Formula & Space group & System & Functional & Remark & Result \\
\hline
TlRe$_3$Se$_4$Cl$_2$ & P$\bar{1}$, No. 2 & Vac$_\text{Cl}$ defect, 2i site at (0.08, 0.92, 0.24), under the growth conditions most favorable for the defect & r2SCAN+rVV10 with HSE06 band edges & - & formation energy with Fermi level at valence band top (charge +1) 0.07 eV; formation energy with Fermi level at valence band top (charge 0) 1.25 eV \\
GeAs$_2$O$_4$ & P2$_1$/c, No. 14 & Ga$_\text{Ge}$ defect & HSE06 & - & transition level above valence band (+1/0) 1.78 eV; transition level below conduction band (+1/0) 2.20 eV; transition level above valence band (0/-1) 1.80 eV; transition level below conduction band (0/-1) 2.18 eV \\
Na$_3$AlS$_3$ (001) surface & P2$_1$/c, No. 14 & S-terminated, with Na beneath, from the bulk band edges & r2SCAN & - & electron affinity 1.50 eV \\
gallium antimonide & - & Be$_\text{Ga}$–Vac$_\text{Sb}$ & HSE06 & the host may rearrange around Be_Ga–v_Sb(-2) & metastable transition level above valence band (-1/-2) 0.46 eV; metastable transition level below conduction band (-1/-2) 0.30 eV \\
AgAlO2 & P63/mmc & (10-10) surface, ending in AgO2 over 2 Al & r2SCAN & - & surface energy 1.04 J/m2 \\
titania & - & migration of the Ag interstitial, rutile, +2 charge state, unpaired electrons: 1 & RPA+ on r2SCAN's orbitals & The test that the top is a first-order saddle didn't settle; this method missed its lab check & migration barrier (along [0 0 1]) 0.38 eV \\
ordered MgTe$_{0.5}$Se$_{0.5}$ & I$\bar{4}$2d, No. 122 & N$_\text{Se}$ defect, at the chemical potential limit most favorable to the defect & r2SCAN+rVV10 with HSE06 band edges & further charges may be stable & formation energy with Fermi level at valence band top (charge 0) 2.03 eV; formation energy with Fermi level at valence band top (charge -1) 2.82 eV \\
Bi$_4$(P$_2$Se$_6$)$_3$ & P$\bar{1}$, No. 2 & I$_\text{Se}$ defect, atomic position 2i: 0.39, 0.83, 0.93 & HSE06 & - & transition level above valence band (+1/-1) 1.45 eV; transition level below conduction band (+1/-1) 0.59 eV \\
Mg2TaN3 & C2/m & (10-1) surface, ending in Mg2TaN3 over Mg2TaN3, from the bulk band edges & r2SCAN & - & ionization energy 4.51 eV \\
CsPd$_2$Bi$_2$ & C2/m, No. 12 & Vac$_\text{Bi}^{0}$ defect, μ_Bi at the Bi-rich limit & r2SCAN+rVV10 & - & unrelaxed formation energy 2.17 eV; change of net moment 0.0 μB \\
AgCd$_2$AlTe$_4$ & I$\bar{4}$2m, No. 121 & Vac$_\text{Te}$ defect, at the chemical potential limit most favorable to the defect & r2SCAN+rVV10 with HSE06 band edges & - & formation energy with Fermi level at valence band top (charge +2) 1.36 eV; formation energy with Fermi level at valence band top (charge 0) 2.42 eV; formation energy with Fermi level at valence band top (charge -1) 3.93 eV; formation energy with Fermi level at valence band top (charge -2) 5.19 eV; formation energy with Fermi level at valence band top (charge -3) 7.90 eV \\
bismuth tetroxide & C2/c, No. 15 & F$_\text{O}$ defect, 8f position, fractional coordinates 0.18, 0.44, 0.66, with the compound's decomposition products as reservoirs & r2SCAN with HSE06 band edges & further charges may be stable & formation energy with Fermi level at valence band top (charge +1) -1.16 eV; formation energy with Fermi level at valence band top (charge -1) 3.04 eV \\
copper germanium selenide (010) surface & Cc, No. 9 & CuGeSe$_2$-terminated, with CuGeSe$_2$ beneath & r2SCAN & - & work function 5.36 eV \\
monoclinic hafnia & - & C$_\text{O}$–W$_\text{Hf}$ & HSE06 & C_O–W_Hf can rearrange into a lower defect & transition level above valence band (+2/0) 2.24 eV; transition level below conduction band (+2/0) 3.45 eV; transition level above valence band (0/-1) 4.20 eV; transition level below conduction band (0/-1) 1.49 eV; transition level above valence band (-1/-2) 4.99 eV; transition level below conduction band (-1/-2) 0.70 eV \\
Er(OH)2Cl & P21/m & (10-1) surface, ending in O over H, from the bulk band edges & HSE06 & 4f levels left out & electron affinity 1.07 eV \\
2-manganese tetraphosphide (100) surface & - & P-terminated, with P and P beneath, from the bulk band edges & r2SCAN & - & electron affinity 4.69 eV \\
LaPd$_2$O$_4$ (001) surface & I4$_1$/a, No. 88 & terminated by a half-occupied layer of La, with 2 O beneath & r2SCAN & - & outer atoms move out from slab middle (La) -0.26 Å \\
ordered In$_{0.5}$Al$_{0.5}$N & I$\bar{4}$2d, No. 122 & C$_\text{N}$ defect & r2SCAN with HSE06 band edges & - & transition level above valence band (0/-1) 1.47 eV; transition level below conduction band (0/-1) 1.07 eV \\
Ca5ZnO6 & C2/m & interstitial O & r2SCAN with HSE06 band edges & - & unpaired electrons (charge +1) 1; unpaired electrons (charge 0) 0.00; unpaired electrons (charge -1) 1; unpaired electrons (charge -2) 0.00 \\
Nb$_5$Se$_4$ & I4/m, No. 87 & Fe as a dilute alloying solute & r2SCAN & it replaces Nb; with a chemical potential of -0.05 eV for the replaced atom & heat of solution from its element 0.84 eV \\
gallium(III) nitride & - & Cr$_\text{Ga}$ defect, at the chemical potential limit most favorable to the defect & r2SCAN with HSE06 band edges & - & formation energy with Fermi level at valence band top (charge +3) -0.97 eV; formation energy with Fermi level at valence band top (charge +2) -0.94 eV; formation energy with Fermi level at valence band top (charge +1) -0.65 eV; formation energy with Fermi level at valence band top (charge 0) 1.72 eV; formation energy with Fermi level at valence band top (charge -1) 5.00 eV \\
SrMg2As2 & P-3m1 & self-trapped electron & r2SCAN+rVV10 & no self-trapped carrier was found & trapping energy 0.00 eV \\
ordered Hf$_{0.5}$Zr$_{0.5}$O$_2$ & P$\bar{1}$, No. 2 & paired Hf-on-Zr and Zr-on-Hf antisites, charge: 0 & r2SCAN & - & energy to exchange two nearby atoms 0.00 eV \\
ZnRhF5 & C2/c & F vacancy, site 4e at 0 0.12 0.25, in the growth that favours it most & r2SCAN with HSE06 band edges & - & formation energy with Fermi level at valence band top (charge +1) 0.46 eV; formation energy with Fermi level at valence band top (charge 0) 1.27 eV; formation energy with Fermi level at valence band top (charge -1) 3.33 eV \\